First-principles data

Compound & System & Method & Remark & Result \\
\hline
the gas-phase dissociative electron attachment e⁻ + In(OAc)3 → In(OAc)2⁻ + OAc & - & ωB97M-V//ωB97X-D3(BJ) & not checked against measurements & thermochemical threshold E$_{th}$(0 K) 1.61 eV \\
a Si dangling bond (backed by three Si) near the interface of SiO2 on Si0.75Ge0.25(001) strained to Si & 0.8 Å into the Si0.75Ge0.25 from interface 2 & HISS & one site in one model; shallow levels aren't counted & q(E$_F$ = E$_{VBM}$), Si$_{0.75}$Ge$_{0.25}$ 0.00 e; stable defect charge state at E$_F$ = E$_C$ of Si$_{0.75}$Ge$_{0.25}$ -1 e \\
underdense amorphous InGaZnO$_4$ of density 4.75 g/cm³ & Zn atom (bonded to 4 O; 3.87 Å from the defect) at an O vacancy holding one H (charge -1; as H on metal; the missing O was bonded to 2 In and 1 Ga; nearest metals Ga at 1.8 Å, In at 2.2 Å, Zn at 2.7 Å, Ga at 3.0 Å and In at 3.2 Å) & LAK on r2SCAN geometries & such values missed their lab check; a learned potential made the glass; it may ionize in a larger cell; metals trap two of the electrons, and in HSE06 such forms are almost never as stable as charge +1 & ⁶⁷Zn NQCC (C_Q) 16.6 MHz \\
(CH3)2AlCl adsorbed on unterminated GaSb(110) & coverage 0.63 per nm², intact & HSE06-D3//r2SCAN+rVV10 & the same calculation in r2SCAN+rVV10 missed its lab check; counts from the monomer, though the vapour can be largely dimers & adsorption energy (negative if bound) -1.63 eV \\
gas-phase reaction HfCpCl3 + HOSiH2OSiH2OH → Hf(OSiH2OSiH2OH)CpCl2 + HCl & second reactant: a molecular model of a pair of neighbouring silanols; surface modeled: silica & transition-state theory with Eckart tunneling on PW6B95-D3(BJ)//ωB97X-D3(BJ) & not checked against measurements; a proton relay through the neighboring OH wasn't searched, and can be far lower; another of the model's groups binds in the highest saddle, which may lie too low; overstated, as the saddle lies below the reactants & log10 k at 100 °C (high-pressure limit, k in cm³ molecule⁻¹ s⁻¹) -12.8; log10 k at 200 °C (high-pressure limit, k in cm³ molecule⁻¹ s⁻¹) -13.9; log10 k at 300 °C (high-pressure limit, k in cm³ molecule⁻¹ s⁻¹) -14.5; log10 k at 400 °C (high-pressure limit, k in cm³ molecule⁻¹ s⁻¹) -15.0 \\
polar Pca2₁ phase of HfO$_2$ doped with N on 9.38% of anion sites and compensated by vacancies on 4.69% of O sites & stress-free, Hf32O55N6 cell & HSE06 & not checked against measurements; the polar phase is strongly distorted & orientationally averaged ε$_∞$ 4.63 \\
α-AlF$_3$(01-12) (CN = 5 site) & ligand transfer F* + TiCl4 → Cl* + TiFCl3, which hands Cl to a top Al atom (originally bonded to 5 F), 1.92 nm² cell & RPBE//r2SCAN+rVV10 & not checked against measurements & adsorption energy of the unreacted molecule (negative = exothermic) 0.07 eV; energy change from the separated reactants to the products as adsorbed, desorption not included 1.22 eV \\
Si & cadmium at an interstitial site (Cd$_\text{i}$), charge +1, spin 1/2, about Td symmetry, nucleus: Si with 4 Si at 2.35 to 2.36 Å, 4.55 Å from the atom with the most spin, mean of 12 alike & DD-PBE0 on HSE06 geometries & this charge is never the stable one; probably depends on the cell's size; the isotropic part lacks core polarization & isotropic hyperfine constant a(²⁹Si) -1.62 MHz; axial component b of the ²⁹Si hyperfine tensor (A∥ = a + 2b) -0.81 MHz \\
the gas-phase reaction InBr3(py) → InBr3 + pyridine & py: pyridine & ωB97M(2)//PBE0-D3(BJ) & this method missed its lab check & bond dissociation energy at 298 K (as an enthalpy) 132.0 kJ/mol \\
gas-phase dissociative ionization e⁻ + NiH(dmap) → NiH + dmap⁺ (rearranged) + 2 e⁻ & dmap: 1-dimethylamino-2-propoxo & B2GP-PLYP-D3(BJ)//ωB97X-D3(BJ) & not checked against measurements; spin-contaminated & thermochemical threshold E$_{th}$(0 K) 8.87 eV \\
S substituting for Ni at the coincidence interface of Pnma NiSi(010) with two sheets of graphene & one solute atom per 1.13 nm², matched at 4:21 surface cells, rotated by 12.6°, graphene strained by 2.4% and 1% & r2SCAN+rVV10 & not checked against measurements; an idealized interface, with no sites tried inside the graphene; the solute relaxes over 1 Å off that site & min E$_{seg}$ vs. substitutional solute in bulk NiSi (E$_{seg}$ < 0: segregation favored) -4.48 eV \\
amorphous gallium zinc oxide with an atomic Ga:Zn ratio of 1:1 & Ga atom (bonded to 4 O at 1.83 to 1.92 Å) (the lower in coupling of 2 such), defect-free, quenched sample 2 & LAK on r2SCAN geometries & such values missed their lab check; a learned potential made the glass & C_Q(⁷¹Ga) -7.4 MHz \\